amorphous gallium-zinc oxide (2:1 Ga:Zn), O atom (bonded to 2 Ga and 1 Zn; 2.92 Å from the defect) at interstitial H (charge -1; as H on metal; nearest metals Ga at 1.6 Å, Zn at 1.9 Å, Ga at 3.0 Å, Ga at 3.3 Å and Ga at 3.6 Å)
functional: HSE06 on r²SCAN geometries
remark: such values missed their lab check; a learned potential made the glass; usually not the lowest form at this charge; includes a lasting rearrangement of the glass
NQCC C_Q for ¹⁷O: 5.54 MHz

amorphous InGaZnO_x (In/Ga/Zn molar ratio 1/4/1), O atom (of a hydroxyl; neighbours Zn at 2.01 Å (which has 4 O), In at 2.27 Å (5 O), In at 2.62 Å (7 O); H at 0.970 Å; 0.97 Å from the defect) at interstitial H (charge +1; as a hydroxyl; nearest metals Zn at 2.4 Å, In at 2.7 Å, In at 2.8 Å, Zn at 2.9 Å and Ga at 3.2 Å)
functional: LAK on r²SCAN geometries
remark: such values missed their lab check; a learned potential made the glass
NQCC C_Q for ¹⁷O: -6.40 MHz
asymmetry η<sub>Q</sub> of the quadrupole coupling tensor: 0.13

amorphous In-Zn oxide (In:Zn = 5:1), O atom (bonded to 4 In; 3.80 Å from the defect) at an O vacancy with one H 4.1 Å away (charge +1; as H on metal; the missing O was bonded to 4 In; the metals nearest to the vacant site are In at 2.2 Å, In at 2.3 Å, In at 2.5 Å, In at 2.7 Å and Zn at 2.9 Å)
functional: LAK on r²SCAN geometries
remark: such values missed their lab check; a learned potential made the glass
NQCC C_Q for ¹⁷O: -2.06 MHz

amorphous indium-gallium oxide (2:1 In:Ga), O atom (bonded to 2 In and 1 Ga at 1.93 to 2.13 Å), quenched structure 8, no defects
functional: r2SCAN
remark: such values missed their lab check; a learned potential made the glass
NQCC C_Q for ¹⁷O: 5.67 MHz
asymmetry η<sub>Q</sub> of the quadrupole coupling tensor: 0.34

amorphous InGaZnO_x (In/Ga/Zn molar ratio 2/1/3), O atom (bonded to 1 In and 2 Zn at 1.88 to 2.06 Å), quenched structure 3, no defects
functional: HSE06 on r²SCAN geometries
remark: such values missed their lab check; a learned potential made the glass
NQCC C_Q for ¹⁷O: 5.39 MHz

amorphous indium-zinc oxide (2:1 In:Zn), O atom (bonded to 3 In and 1 Zn at 1.99 to 2.22 Å), quenched structure 3, no defects
functional: r2SCAN
remark: such values missed their lab check; a learned potential made the glass
NQCC C_Q for ¹⁷O: 2.16 MHz
asymmetry η<sub>Q</sub> of the quadrupole coupling tensor: 0.34

amorphous gallium-zinc oxide (1:5 Ga:Zn), O atom (bonded to 3 Ga at 1.87 to 1.93 Å), quenched structure 7, no defects
functional: r2SCAN
remark: such values missed their lab check; a learned potential made the glass
NQCC C_Q for ¹⁷O: 4.67 MHz
asymmetry η<sub>Q</sub> of the quadrupole coupling tensor: 0.38

amorphous InGaZnO_x (In/Ga/Zn molar ratio 2/3/1), O atom (bonded to 1 In and 2 Ga; to 1 In and 3 Ga without the defect; 2.36 Å from the defect) at an O vacancy (charge +2; the missing O was bonded to 1 In, 1 Ga and 1 Zn; nearest metals Zn at 2.3 Å, In at 2.4 Å, Ga at 2.6 Å, In at 3.0 Å and In at 3.2 Å)
functional: HSE06 on r²SCAN geometries
remark: such values missed their lab check; a learned potential made the glass; includes a lasting rearrangement of the glass
NQCC C_Q for ¹⁷O: 5.99 MHz

amorphous indium-gallium oxide (1:2 In:Ga), O atom (bonded to 3 Ga; 3.14 Å from the defect) at an O vacancy holding one H (charge -1; as H on metal; the missing O was bonded to 2 In and 2 Ga; nearest metals In at 1.8 Å, Ga at 2.0 Å, In at 2.1 Å, Ga at 2.5 Å and Ga at 3.7 Å)
functional: LAK on r²SCAN geometries
remark: such values missed their lab check; a learned potential made the glass; metals trap two of the electrons, and in HSE06 such forms are almost never as stable as charge +1
NQCC C_Q for ¹⁷O: 6.09 MHz

amorphous InGaZnO_x (In/Ga/Zn molar ratio 1/1/2), O atom (bonded to 2 Ga and 1 Zn at 1.84 to 1.95 Å), quenched structure 7, no defects
functional: r2SCAN
remark: such values missed their lab check; a learned potential made the glass
NQCC C_Q for ¹⁷O: 4.67 MHz
asymmetry η<sub>Q</sub> of the quadrupole coupling tensor: 0.42

amorphous In-Ga-Zn oxide (In:Ga:Zn = 3:2:1), O atom (bonded to 1 In and 2 Ga; 2.94 Å from the defect) at an O vacancy (charge +2; the missing O was bonded to 4 In; nearest metals In at 2.4 Å, In at 2.4 Å, In at 2.6 Å, In at 2.7 Å and Ga at 3.3 Å)
functional: LAK on r²SCAN geometries
remark: such values missed their lab check; a learned potential made the glass; includes a lasting rearrangement of the glass
NQCC C_Q for ¹⁷O: 5.35 MHz

amorphous InGaZnO_x (In/Ga/Zn molar ratio 1/2/1), O atom (bonded to 3 Ga; 3.73 Å from the defect) at interstitial H (charge -1; as a hydroxyl; nearest metals Ga at 2.2 Å, Zn at 2.4 Å, Zn at 2.5 Å, Ga at 2.5 Å and Zn at 2.6 Å)
functional: HSE06 on r²SCAN geometries
remark: such values missed their lab check; a learned potential made the glass; metals trap two of the electrons, and in HSE06 such forms are almost never as stable as charge +1; includes a lasting rearrangement of the glass
NQCC C_Q for ¹⁷O: 5.77 MHz

amorphous gallium-zinc oxide (1:1 Ga:Zn), O atom (bonded to 2 Ga and 1 Zn; 3.55 Å from the defect) at interstitial H (charge -1; as H on metal; nearest metals Zn at 1.6 Å, Zn at 1.7 Å, Ga at 3.2 Å, Ga at 3.2 Å and Ga at 3.5 Å)
functional: LAK on r²SCAN geometries
remark: such values missed their lab check; a learned potential made the glass; usually not the lowest form at this charge; includes a lasting rearrangement of the glass
NQCC C_Q for ¹⁷O: 4.34 MHz

amorphous indium-zinc oxide (1:5 In:Zn), O atom (bonded to 4 Zn; 2.85 Å from the defect) at an O vacancy holding two H (charge 0; as two H on metals; the missing O was bonded to 2 In and 2 Zn; nearest metals Zn at 1.9 Å, In at 2.2 Å, In at 2.5 Å, Zn at 2.7 Å and Zn at 3.6 Å)
functional: HSE06 on r²SCAN geometries
remark: such values missed their lab check; a learned potential made the glass
NQCC C_Q for ¹⁷O: 2.67 MHz

amorphous InGaZnO_x (In/Ga/Zn molar ratio 3/1/1), O atom (bonded to 2 In, 1 Ga and 1 Zn at 1.90 to 2.33 Å), quenched structure 8, no defects
functional: r2SCAN
remark: such values missed their lab check; a learned potential made the glass
NQCC C_Q for ¹⁷O: 2.93 MHz
asymmetry η<sub>Q</sub> of the quadrupole coupling tensor: 0.73

amorphous In-Zn oxide (In:Zn = 1:2), O atom (bonded to 2 In and 2 Zn; 3.84 Å from the defect) at interstitial H (charge -1; as a hydroxyl; nearest metals Zn at 2.3 Å, Zn at 2.5 Å, In at 2.6 Å, In at 2.6 Å and In at 2.8 Å)
functional: HSE06 on r²SCAN geometries
remark: such values missed their lab check; a learned potential made the glass; it may ionize in a larger cell; metals trap two of the electrons, and in HSE06 such forms are almost never as stable as charge +1; includes a lasting rearrangement of the glass
NQCC C_Q for ¹⁷O: 3.14 MHz

amorphous InGaZnO4 (cooled at 3 K/ps), O atom (bonded to 2 In and 1 Zn; 3.33 Å from the defect) at an O vacancy (charge +2; the missing O was bonded to 2 In, 1 Ga and 1 Zn; nearest metals Zn at 2.3 Å, Ga at 2.3 Å, In at 2.4 Å, In at 2.4 Å and Zn at 3.7 Å)
functional: LAK on r²SCAN geometries
remark: such values missed their lab check; a learned potential made the glass
NQCC C_Q for ¹⁷O: 3.48 MHz

a-Ga<sub>2</sub>O<sub>3</sub>, O atom (bonded to 3 Ga at 1.87 to 2.02 Å), quenched structure 6, no defects
functional: HSE06 on r²SCAN geometries
remark: such values missed their lab check; a learned potential made the glass
NQCC C_Q for ¹⁷O: 4.45 MHz

amorphous indium-zinc oxide (1:1 In:Zn), O atom (bonded to 3 In and 1 Zn; 2.67 Å from the defect) at an O vacancy with one H 2.0 Å away (charge -1; as H on metal; the missing O was bonded to 1 In and 3 Zn; the metals nearest to the vacant site are In at 1.6 Å, Zn at 1.9 Å, Zn at 2.1 Å, Zn at 2.6 Å and Zn at 3.3 Å)
functional: HSE06 on r²SCAN geometries
remark: such values missed their lab check; a learned potential made the glass; it may ionize in a larger cell; metals trap two of the electrons, and in HSE06 such forms are almost never as stable as charge +1
NQCC C_Q for ¹⁷O: -3.08 MHz

amorphous indium-zinc oxide (1:3 In:Zn), O atom (bonded to 1 In and 4 Zn; 3.95 Å from the defect) at an O vacancy holding one H (charge -1; as H on metal; the missing O was bonded to 1 In and 3 Zn; nearest metals In at 1.5 Å, Zn at 1.8 Å, Zn at 1.9 Å, Zn at 2.2 Å and In at 3.3 Å)
functional: r2SCAN
remark: such values missed their lab check; a learned potential made the glass; it may ionize in a larger cell; metals trap two of the electrons, and in HSE06 such forms are almost never as stable as charge +1; the sign means little, as η is near 1
NQCC C_Q for ¹⁷O: -1.61 MHz
asymmetry η<sub>Q</sub> of the quadrupole coupling tensor: 0.99

amorphous InGaZnO_x (In/Ga/Zn molar ratio 4/1/1), O atom (bonded to 3 In and 1 Ga; 3.72 Å from the defect) at interstitial H (charge -1; as a hydroxyl; nearest metals In at 2.6 Å, In at 2.7 Å, In at 2.8 Å, Zn at 3.2 Å and In at 3.2 Å)
functional: LAK on r²SCAN geometries
remark: such values missed their lab check; a learned potential made the glass; it may ionize in a larger cell; metals trap two of the electrons, and in HSE06 such forms are almost never as stable as charge +1
NQCC C_Q for ¹⁷O: 1.81 MHz

amorphous indium-gallium oxide (1:5 In:Ga), O atom (bonded to 2 In and 1 Ga; to 1 In and 2 Ga without the defect; 2.95 Å from the defect) at an O vacancy (charge 0; the missing O was bonded to 1 In and 2 Ga; nearest metals Ga at 1.4 Å, In at 2.0 Å, Ga at 2.7 Å, Ga at 2.9 Å and Ga at 3.3 Å)
functional: HSE06 on r²SCAN geometries
remark: such values missed their lab check; a learned potential made the glass
NQCC C_Q for ¹⁷O: 3.93 MHz

amorphous In-Ga-Zn oxide (In:Ga:Zn = 5:1:6), O atom (bonded to 1 In, 1 Ga and 2 Zn; 3.53 Å from the defect) at an O vacancy (charge +2; the missing O was bonded to 2 In and 2 Zn; nearest metals Zn at 2.2 Å, In at 2.2 Å, Zn at 2.6 Å, In at 2.6 Å and Ga at 3.3 Å)
functional: r2SCAN
remark: such values missed their lab check; a learned potential made the glass
NQCC C_Q for ¹⁷O: -2.15 MHz
asymmetry η<sub>Q</sub> of the quadrupole coupling tensor: 0.72

amorphous InGaZnO_x (In/Ga/Zn molar ratio 5/1/3), O atom (bonded to 1 Ga and 2 Zn; to 1 In, 1 Ga and 1 Zn without the defect; 2.76 Å from the defect) at interstitial H (charge -1; as H on metal; nearest metals Zn at 1.7 Å, In at 1.9 Å, Zn at 2.6 Å, In at 3.2 Å and In at 3.3 Å)
functional: HSE06 on r²SCAN geometries
remark: such values missed their lab check; a learned potential made the glass; usually not the lowest form at this charge; includes a lasting rearrangement of the glass
NQCC C_Q for ¹⁷O: 4.59 MHz

amorphous indium-gallium oxide (1:1 In:Ga), O atom (bonded to 3 In and 1 Ga; 3.43 Å from the defect) at interstitial H (charge +1; as a hydroxyl; nearest metals Ga at 2.5 Å, In at 2.7 Å, In at 2.7 Å, Ga at 2.8 Å and In at 3.1 Å)
functional: r2SCAN
remark: such values missed their lab check; a learned potential made the glass; the sign means little, as η is near 1
NQCC C_Q for ¹⁷O: -2.23 MHz
asymmetry η<sub>Q</sub> of the quadrupole coupling tensor: 0.92

a-In<sub>2</sub>O<sub>3</sub>, O atom (bonded to 4 In; 3.51 Å from the defect) at an O vacancy holding two H (charge +2; as one H on metal and a hydroxyl; the missing O was bonded to 3 In; nearest metals In at 2.2 Å, In at 2.3 Å, In at 2.4 Å, In at 3.2 Å and In at 3.2 Å)
functional: HSE06 on r²SCAN geometries
remark: such values missed their lab check; a learned potential made the glass
NQCC C_Q for ¹⁷O: -2.82 MHz

amorphous Ga-Zn oxide (Ga:Zn = 5:1), O atom (bonded to 3 Ga and 1 Zn; 3.95 Å from the defect) at an O vacancy with one H 2.9 Å away (charge -1; as H on metal; the missing O was bonded to 3 Ga; the metals nearest to the vacant site are Ga at 1.6 Å, Ga at 1.6 Å, Ga at 2.1 Å, Ga at 3.4 Å and Ga at 3.4 Å)
functional: r2SCAN
remark: such values missed their lab check; a learned potential made the glass; metals trap two of the electrons
NQCC C_Q for ¹⁷O: 3.57 MHz
asymmetry η<sub>Q</sub> of the quadrupole coupling tensor: 0.40

amorphous gallium-zinc oxide (1:2 Ga:Zn), O atom (bonded to 1 Ga and 2 Zn; to 1 Ga and 3 Zn without the defect; 2.14 Å from the defect) at an O vacancy (charge +2; the missing O was bonded to 3 Zn; nearest metals Zn at 1.8 Å, Zn at 1.9 Å, Ga at 3.0 Å, Ga at 3.1 Å and Ga at 3.2 Å)
functional: LAK on r²SCAN geometries
remark: such values missed their lab check; a learned potential made the glass; includes a lasting rearrangement of the glass
NQCC C_Q for ¹⁷O: 4.41 MHz

amorphous In-Ga-Zn oxide (In:Ga:Zn = 1:3:6), O atom (bonded to 1 Ga and 3 Zn; 3.96 Å from the defect) at an O vacancy (charge +2; the missing O was bonded to 1 In, 1 Ga and 2 Zn; nearest metals Ga at 2.2 Å, Zn at 2.2 Å, Zn at 2.3 Å, In at 2.5 Å and Zn at 2.9 Å)
functional: HSE06 on r²SCAN geometries
remark: such values missed their lab check; a learned potential made the glass
NQCC C_Q for ¹⁷O: 3.35 MHz

amorphous InGaZnO_x (In/Ga/Zn molar ratio 2/1/2), O atom (bonded to 1 In and 3 Zn; 2.86 Å from the defect) at an O vacancy holding one H (charge -1; as H on metal; the missing O was bonded to 1 In, 1 Ga and 1 Zn; nearest metals Ga at 1.8 Å, Zn at 1.9 Å, Zn at 2.5 Å, In at 2.7 Å and Ga at 3.6 Å)
functional: r2SCAN
remark: such values missed their lab check; a learned potential made the glass; it may ionize in a larger cell; metals trap two of the electrons, and in HSE06 such forms are almost never as stable as charge +1
NQCC C_Q for ¹⁷O: -1.52 MHz
asymmetry η<sub>Q</sub> of the quadrupole coupling tensor: 0.74